DFT results

HSE06 predicts that SmAgZnP2 in #156 has a formation energy of -0.82 eV per atom.
r2SCAN gives Ce2Mn2Co15 in R-3m a formation energy of -0.07 eV per atom.